{"compound": "Ta4NbWP6", "space_group": "Imm2", "system": "neutral P vacancy (next to 2 Nb, 3 Ta and 1 W), 36-atom cell", "method": "r2SCAN", "density of electronic states g(E) within roughly 0.4 eV on either side of the Fermi level [states/eV per atom]": 0.318}